First-principles data

* Al3Os2 in I4/mmm, #139, O at a vacancy of Os near Os on Al's site, replacing one 2a Al atom: r²SCAN (remark: not checked against measurements; it's magnetic in only some functionals) formation energy relative to that of interstitial O next to a vacancy of Al, vacancy on the 2a Al site -2.64 eV
* Ta(110) with a terrace F coverage of 0.8 nm⁻², etch step *TaF2 + *F → TaF3(g) (the Ta is an adatom, and takes F from the terrace), A = 1.23 nm² per surface cell: RPBE//r2SCAN+rVV10 (remark: not checked against measurements; a structure isn't fully relaxed) overall barrier (largest rise from any state to a later one, desorption included) 2.89 eV
* zinc-blende SiGe in F-43m, #216, P–vacancy defect pair (P_Ge–Vac_Ge), ordered compound, not a random alloy, M_tot(q = 0) = 1 μB, M_tot(q = -1) = 0 μB: r²SCAN (remark: the same atoms are lower as another defect; it has rearranged away from the named sites; a lower electronic state was found; the carrier changes its orbital on the way; one vibration describes it poorly; from an extrapolated curve; such barriers missed their lab check, and real ones can be far lower) Marcus capture barrier (hole capture at charge -1) 0.05 eV
* hydroxylated wurtzite ZnO(0001) (5.6 bridging OH/nm²), Cl atom (bonded to Al, and to Zn of the surface; Cl-Al 2.46 Å, Cl-surface Zn 2.63 Å) of intact adsorbed AlCl3, adsorption density 0.92 nm⁻²: PBEsol ΔSCF on r2SCAN+rVV10 geometries (remark: not checked against measurements; the slab has an unscreened polarization field; partly dissociated, with a bond stretched by over 18%; at best metastable, as a reacted form is lower; a bond of the surface opens) core-level Cl 2p3/2 binding-energy shift (relative to Cl bonded to Al in gaseous AlCl3) -5.01 eV